Simulation summary

[HSE06+D3] ordered Hf₀.₅Zr₀.₅Br₄ in P2: a-axis lattice constant = 6.597 angstrom, length of lattice vector b = 8.047 angstrom, lattice constant c = 6.876 angstrom, density = 4.351 g/cm³, nearest-neighbor distance averaged over all atoms = 2.533 angstrom, β (conventional cell) = 108.1 degrees
[r2SCAN] SiC₂N₄ in Pn3̄m: a-axis lattice constant = 6.641 angstrom, density = 1.226 g/cm³, nearest-neighbor distance averaged over all atoms = 1.268 angstrom
[r2SCAN] ordered Mg₀.₅Zn₀.₅Se in P4̄m2, under 2 GPa pressure: a-axis lattice constant = 4.050 angstrom, lattice constant c = 5.769 angstrom, density = 4.346 g/cm³, nearest-neighbor distance averaged over all atoms = 2.467 angstrom, minimum first-shell distance around Se = 2.447 angstrom, maximum distance from Se to its first-shell neighbors = 2.527 angstrom
[r2SCAN] BeZnS2 in P-4m2, -1.5% biaxial strain in the (001) plane: a-axis lattice constant = 3.556 angstrom, lattice constant c = 5.265 angstrom, density = 3.456 g/cm³, nearest-neighbor distance averaged over all atoms = 2.172 angstrom, minimum first-shell distance around Zn = 2.300 angstrom, maximum distance from Zn to its first-shell neighbors = 2.300 angstrom
[r2SCAN] MgHfN₂ in R3̄m, under 2.5 GPa pressure: a-axis lattice constant = 3.161 angstrom, lattice constant c = 15.23 angstrom, density = 8.721 g/cm³, nearest-neighbor distance averaged over all atoms = 2.206 angstrom, minimum first-shell distance around Hf = 2.188 angstrom, maximum distance from Hf to its first-shell neighbors = 2.188 angstrom
[HSE06] GaVO4 in I-4, at 4 GPa (remark: doubtful: two programs disagree under PBEsol): a-axis lattice constant = 4.697 angstrom
[r2SCAN] Sr₅MgS₆ in C2/m: a-axis lattice constant = 7.254 angstrom, length of lattice vector b = 12.57 angstrom, lattice constant c = 7.244 angstrom, density = 3.491 g/cm³, nearest-neighbor distance averaged over all atoms = 2.872 angstrom, β (conventional cell) = 109.5 degrees
[r2SCAN] Li₂CuAs in P6₃/mmc: a-axis lattice constant = 4.152 angstrom, lattice constant c = 7.926 angstrom, density = 4.275 g/cm³, nearest-neighbor distance averaged over all atoms = 2.498 angstrom